Formula & Space group & Case & Method & Remark & E_vac − E_CBM [eV] \\
\hline
MgHg2Te3 & I-4m2 & (100) surface, 6.9 Å film & DFT-r2SCAN & - & 3.98 \\
bismuth tellurium chloride & P63mc & 2D form, 3 layers & HSE06@PBE & doubtful & 6.25 \\